Calculated properties

O-vacancy defect near the interface of an amorphous Al$_2$O$_3$ film on amorphous InGaZn$_4$O$_7$, 0.7 Å into the a-Al$_2$O$_3$ from interface 1 by TASK (remark: one site in one model; one charge is only metastable; includes a wider rearrangement of the stack; a lower structure may be missing; the same calculation in HSE06 missed its lab check) -> (+2/+1) charge transition level above the VBM of amorphous InGaZn$_4$O$_7$ 3.06 eV, (+2/0) charge transition level above the VBM of amorphous InGaZn$_4$O$_7$ 2.41 eV
O_i near the a-HfO$_2$/a-InGaZn$_4$O$_7$ interface, 2.8 Å into the amorphous InGaZn4O7 from interface 1, bonded to 1 In + 1 O + 1 Zn at charge +1, bonded to 1 Ga + 3 Zn at charge -2 by TASK (remark: one site in one model; a metastable level in HSE06; the glass itself may hold the carrier; the defect moves or rebonds away from this site; its depth differs with its charge; the same calculation in HSE06 missed its lab check) -> (0/-1) charge transition level above the VBM of amorphous InGaZn$_4$O$_7$ 0.64 eV, (-1/-2) charge transition level above the VBM of amorphous InGaZn$_4$O$_7$ 0.75 eV